First-principles data

Q: What does r2SCAN+D3(BJ) give for Cd2GeSiBi4 (I-4)?
A: The DOS near EF (about ±0.2 eV) is 0.051 states/eV per atom.

Q: What does HSE06 give for CuPdLa2Ge2 (P-6m2, #187) (+0.8% axial strain in the [1-100] direction)?
A: The DOS near EF (about ±0.2 eV) is 0.361 states/eV per atom, the E(ε) − E(0) is 0.437 meV atom⁻¹ and the applied uniaxial stress (σ > 0 for tension) is 0.832 GPa.